According to PBEsol at r2SCAN's lattice, a pair made of substitutional platinum and the oxygen interstitial in c-Si (charge -1, Cs symmetry, local vibrational mode: the 2nd highest of 2, mostly of atoms other than the defect's O) has a harmonic wavenumber for a supercell of 64 lattice sites with single-k-point sampling of 567 cm^-1.